Simulation summary

1. cluster of 5 Co atoms on Al(111), lowest flat-lying form: r²SCAN+rVV10 closest Co···Co contact within the cluster 2.37 angstrom, minimum distance to surface Al atoms 2.37 angstrom, cluster-projected net spin moment, Hirshfeld scheme 8.6 μB, adhesion energy of the cluster to the support, without cluster relaxation energy (positive = attractive) 9.83 eV
2. (0001) surface of GaN, hydrogen-terminated away from the reaction site, reaction AlCH3(g) + NH2* → NH(AlH(CH3))* (insertion in a surface bond) at a surface Ga atom, H on three top atoms in four, a neighbouring Ga bears H, 1.05 nm² cell: RPBE//r²SCAN+rVV10 (remark: not checked against measurements; a higher saddle may lie on the way; the surface rearranged as it relaxed) Ea (relative to the adsorbed state) 1.90 eV, apparent barrier referenced to separated reactants -1.11 eV, reverse reaction barrier 1.48 eV
3. 4H-SiC (space group P63mc), Ir on Si's site, on the hexagonal site of Si, net spin 1 μB at charge 0 and 2 μB at charge -1: HISS (remark: such barriers missed their lab check, and real ones can be far lower) Marcus barrier height for electron trapping at the defect with charge 0 0.46 eV
4. gaseous Zn(iBu), name: isobutylzinc: binary-encounter-Bethe (BEB) theory on Hartree-Fock orbitals with an ωB97M-V threshold (remark: not checked against measurements) total electron impact ionisation cross-section at 50 eV 13.4 Å², total electron impact ionisation cross-section at 70 eV 14.0 Å², total electron impact ionisation cross-section at 100 eV 13.6 Å², total electron impact ionisation cross-section at 200 eV 11.0 Å², total electron impact ionisation cross-section at 500 eV 6.67 Å², total electron impact ionisation cross-section at 1000 eV 4.15 Å²
5. gas-phase reaction Sn(OtBu)2 → Sn(OtBu) + OtBu: a collision-limit estimate on ωB97M-V//PBE0-D3(BJ) (remark: not checked against measurements) log10 of an upper bound on the high-pressure rate constant in s⁻¹ at 200 °C -18.2, log10 of an upper bound on the high-pressure rate constant in s⁻¹ at 300 °C -11.5, log10 of an upper bound on the high-pressure rate constant in s⁻¹ at 400 °C -6.8
6. free-standing (110) slab of monoclinic (P21/c) ZrO₂ with 8 cation layers, with 3 H2O taken up on each face per 39 Å² cell: one-shot HSE06 on r²SCAN+rVV10 orbitals and geometries (remark: this method missed its lab check; sensitive to the arrangement of H; the k-mesh can miss a band edge) ionization energy from the bulk VBM averaged over both surfaces 6.96 eV
7. intermediate of the gas-phase reaction HN(CH3)2 + SiCl(OSiH3)3 → HCl + Si(OSiH3)3(N(CH3)2), singlet, whose only reacting bonds are the old H-N and the new Si-N; second reactant: a molecular model of a chloride; surface modeled: silica: ωB97X-D3(BJ) Si-N bond distance (bond that forms during the reaction) 1.83 angstrom, Mayer bond order of the new Si–N bond made by the reaction 0.88
8. hexagonal Os (space group P6₃/mmc, hexagonal), isolated 0.71 nm thick (101̄0) slab, 6 atomic layers, both faces Os-terminated and cut 0.79 Å above the next layer, 300 K, current along [1-210]: PBEsol + non-self-consistent spin-orbit coupling on rescaled r²SCAN geometries (remark: not checked against measurements; functionals differ widely on its moments) G_ball/W (ΔEF = -0.2 eV) 12.9 G₀/nm, G_ball/W (ΔEF = -0.1 eV) 14.2 G₀/nm, G_ball/W (ΔEF = +0.1 eV) 11.9 G₀/nm, G_ball/W (ΔEF = +0.2 eV) 11.6 G₀/nm